Computed values

When trigonal RbMnBiCl₆ (No. 149) is calculated with GGA-PBEsol, the volume per atom is 32 Å3/atom.
When HfTiTe4 (P2/c) is calculated with r²SCAN, the average DOS within approximately ±0.4 eV of the Fermi level is 0.395 states/eV per atom.